Calculated properties

- β-Ga2O3 (space group C2/m, monoclinic), substitutional iron impurity at the gallium site, charge 0, spin 5/2, on the Ga site with 6 O at a mean 2.00 Å, about Cs symmetry, nucleus: O with 3 Ga at 1.86 to 2.07 Å and 1 Fe at 2.12 Å, 2.12 Å from the atom with the most spin, mean of 2 alike: r2SCAN on HSE06 geometries (remark: in a test radical the isotropic part was over 25% off the all-electron value) isotropic hyperfine interaction with the oxygen-17 nucleus -10.7 MHz, oxygen-17 anisotropic hyperfine constant b, defined by A∥ = a + 2b -2.74 MHz
- polar orthorhombic (Pca21) Hf0.5Zr0.5O2 with Y on 6.25% of the cation sites and compensating vacancies on 1.56% of the O sites, (001) film at -3% biaxial strain, one quasi-random Hf15Zr15Y2O63 cell, uniform polarization reversal with the polar and spacer layers swapping roles: r2SCAN meta-GGA (remark: not checked against measurements) energy barrier for polarization reversal 54.9 meV per formula unit, E_reversed − E_initial (dopants fixed in place) 25.8 meV per formula unit, half of the polarisation reversal 2P_s along the c-axis 56.2 μC/cm²
- amorphous Si3N4 surface with 4.3 NH2 nm⁻² and 4.3 NH nm⁻², N,N-dimethylaniline adsorbed, 1.16 nm² cell: r2SCAN+rVV10 (remark: one patch of a glass that a learned potential made; the reference surface relaxed to a lower form; the slab has a lower form) smallest adsorbate–substrate H–H separation 2.02 angstrom, Bader charge of the adsorbate -0.02 e
- rutile SnO2 (space group P42/mnm), Zn on Sn's site next to a vacancy of O, charge 0, atom: Sn with 5 O at 1.95 to 2.04 Å, 2.3 Å from the defect: PBEsol ΔSCF on r2SCAN geometries (remark: such values missed their lab check, which had only other elements) Sn 3d core-level binding energy shift from the defect-free crystal 0.52 eV
- cubic BP, substitutional yttrium impurity at the boron site, neutral, Y relaxed off the site, 1e20 defects/cm³: PBEsol (partly with r2SCAN force constants) + T-matrix and Boltzmann transport (remark: the same calculation in r2SCAN missed its lab check; may not be converged in the phonon mesh; from a small supercell, whose images affect the defect strongly) κ_lat at 300 K with the defects modeled as pure mass disorder 156 W/m·K, lattice thermal conductivity κL at 300 K including only the force-constant perturbation of the defect 147 W/m·K
- Ga–N bond cleavage in Ga(OH)2(H2O)-NHGa(OH)2(H2O) (a cluster model of GaN) by HF2⁻ in aqueous solution, 3 further explicit waters, etchant at 1 mol/L, a path on which the metal first binds the new group: ωB97M-V/SMD//B3LYP-D4 (remark: this method missed its lab check; includes the metal's uptake of water; the metal may hold too few waters; forms with a further bridge, which can be much lower, were left out) electronic energy of the entrance-channel complex relative to the separated-reactant asymptote -83.8 kJ mol⁻¹, electronic energy of the Ga–F bond-forming first transition state with respect to the separated reactants -56.5 kJ mol⁻¹, electronic energy ΔE of intermediate 1 (bond unbroken, new ligand other than H₂O on the metal centre) with respect to the free reactants -90.0 kJ mol⁻¹, electronic energy of the second transition state relative to the separated reactants (Ga-F forms and 2 H transfers) -82.0 kJ/mol, electronic energy, with respect to the isolated reactants, of the second intermediate with the bond unbroken and a new group other than H2O bound to the metal centre -125.9 kJ mol⁻¹, electronic energy of the gallium–nitrogen bond cleavage transition state (TS3) referenced to the infinitely separated reactants -53.8 kJ mol⁻¹
- Si substituting for Ti at the coincidence interface of C54 TiSi2(001) with Ti-terminated TiN(111), one antisite atom per 1.38 nm², matched at 7:19 surface cells, rotated by 4.2°, TiN strained by -3.1% and -3.6%, with a the shortest axis and c the longest: RPBE (remark: the same calculation in r2SCAN missed its lab check; an idealized interface, with no sites tried inside the TiN; the host has moments that may be an artifact; the interface was relaxed in a higher electronic state; the conductor would break within itself first) Rice–Wang ΔW_sep per antisite atom, antisite on the TiN fracture surface (negative = embrittling) -0.29 eV
- amorphous indium gallium zinc oxide with an atomic ratio of In:Ga:Zn = 1:2:1, O atom (bonded to 2 In and 2 Zn; 3.10 Å from the defect) at an O vacancy holding one H (charge -1; as H on metal; the missing O was bonded to 1 In, 1 Ga and 1 Zn; nearest metals In at 2.0 Å, Zn at 2.1 Å, Ga at 2.6 Å, Ga at 3.2 Å and Zn at 3.5 Å): LAK on r2SCAN geometries (remark: such values missed their lab check; a learned potential made the glass; metals trap two of the electrons, and in HSE06 such forms are almost never as stable as charge +1; includes a lasting rearrangement of the glass) ¹⁷O C_Q 1.62 MHz
- B-Lu co-doped wurtzite AlN with 8.33% B and 8.33% Lu on the cation sites, stress-free, one quasi-random Al40B4Lu4N48 cell: r2SCAN+rVV10 static dielectric tensor component ε11 = ε22 at constant strain (3 ∥ c) 8.99, c-axis static dielectric constant, strain-clamped 10.52
- clean (111) surface of copper, surface Cu atom (bonded to 9 Cu, and to Al of the adsorbate; level with the adsorbate-free surface's top heavy atom; one of 2 alike) beside intact adsorbed AlMe3, coverage 1.14 per nm²: r2SCAN on r2SCAN+rVV10 geometries Bader effective charge of copper in the ground state -0.13 e, Cu Bader charge (core-hole state, incl. hole charge) 0.38 e
- reaction Co(CH2CHCH2)(CO)3(g) + 2 SiH3N(CH3)2(g) → CoSi2(s) + CH3CHCH2(g) + 2 HN(CH3)2(g) + 3 CO(g) + 3/2 H2(g): rev-vdW-DF2 (remark: this method missed its lab check, putting depositions too far uphill) reaction energy without zero-point or thermal corrections 0.78 eV, free energy change of the reaction at 200 °C, 1 bar of each gas -2.05 eV, free energy change of the reaction at 300 °C, 1 bar of each gas -2.63 eV, free energy change of the reaction at 400 °C, 1 bar of each gas -3.20 eV
- reaction ScCp2* → Sc(cyclo[CCHCHCHCH])(Cp)* + H* on Al/Sc-terminated Al3Sc(111): r2SCAN+rVV10//rev-vdW-DF2 (remark: the same calculation in rev-vdW-DF2 missed its lab check) energy barrier for the surface reaction from the adsorbed initial state 0.81 eV
- Ag (space group Fm-3m, cubic), molybdenum substitutional: DFT (PBEsol) on-site magnetic moment of the Mo point defect, component along the net moment of the supercell 1.81 Bohr magnetons
- α-BeO, substitutional tantalum impurity at the beryllium site: r2SCAN meta-GGA (remark: the spin is unsure) Ta site-projected magnetic moment inside the PAW augmentation sphere, defect charge +2 0.72 Bohr magnetons, Ta site-projected magnetic moment inside the PAW augmentation sphere, defect charge +1 1.39 Bohr magnetons, Ta site-projected magnetic moment inside the PAW augmentation sphere, defect charge -4 0.53 Bohr magnetons
- hydrogen-free silicon oxycarbide glass with 9 atomic percent carbon (simulated as Si42C10O64), one NH3 molecule, at one cell's lowest site, centred 2.19 Å from the nearest atom of the undisturbed glass, closest contact N to Si 1.98 Å: r2SCAN on r2SCAN+rVV10 geometries (remark: not checked against measurements; the glass is a bond-switching model; for the intact gas, which may also react with the glass) incorporation energy E_inc (free-gas reference, negative means bound) -0.64 eV
- (0 1 -1)/(-5 8 -3) asymmetric tilt boundary of fcc iridium with a 38.2° rotation around the common [111] axis: LAK + Landauer transport (remark: the same calculation in r2SCAN missed its lab check) RA product 0.761 fΩ m², 1 − T̄ (T̄ = mean electron transmission probability) 60.0 %, conductance per area from the Landauer formula 0.7888 ×10¹⁵ S/m²